Simulation summary

According to DFT (r2SCAN), FeCoGaAl in I-4m2, #119 has a highest spin moment in any atom-centred sphere of 2.10 μB. According to DFT (r2SCAN), Sc3MnRh4 in R-3m has an imaginary part of the interband dielectric function at 3 eV of 9.3 and an imaginary part of the interband dielectric function at 5 eV of 14. At the DFT (r2SCAN) level, Ca<sub>3</sub>LaRh in C2/m, #12 shows an average atomic basin volume of calcium from Bader analysis of 24.5 Å^3, an average atomic basin volume of lanthanum from Bader analysis of 50.7 Å^3 and an average atomic basin volume of rhodium from Bader analysis of 52.1 Å^3. According to r²SCAN+rVV10, DyPo in Fm-3m, #225 has an intraband plasma frequency of 5.59 eV, a r.m.s. Fermi speed of 7.53 ×10⁵ m/s and a resistivity–mean free path product (ρλ) of 12.6 ×10⁻¹⁶ Ω m².